First-principles data

## Ni vacancy on Ni/Si-terminated δ-Ni2Si(101), ideal cut, lowest-energy termination
r²SCAN results
remark: not checked against measurements
jump attempt frequency across [010] in Vineyard's harmonic transition state theory: 300 THz
imaginary frequency of the transition state across [010] (absolute value): 3.6 THz

## Ni adatom on Si-terminated fluorite NiSi2(111), ideal cut, lowest-energy termination
r²SCAN results
remark: not checked against measurements; a lower path may exist; this ideal face wouldn't be stable in equilibrium
harmonic TST rate prefactor ν_0: 14 THz
magnitude of the transition-state imaginary frequency ν‡: 1.9 THz

## the Pd vacancy on Pd-terminated Fe2P-type Pd2Si(10-11), ideal cut, lowest-energy termination
r²SCAN results
remark: not checked against measurements; the vibrations may not be converged with the k-points; a lower path may exist; the crystal distorts easily, so it may depend on the cell; may be far off, as the crystal is nearly unstable; the path runs obliquely to this direction
jump attempt frequency across [010] in Vineyard's harmonic transition state theory: 71 THz

## Ru vacancy on the Al/Ru-terminated (112) surface of Os2Al3-type Ru2Al3, ideal cut, lowest-energy termination
r²SCAN results
remark: not checked against measurements; uses lower magnetic states in which it wasn't relaxed; this ideal face wouldn't be stable in equilibrium
ν_0 along [-110] from the Vineyard formula: 15 THz
magnitude of the imaginary mode frequency at the saddle point for the hop along [-110]: 2.9 THz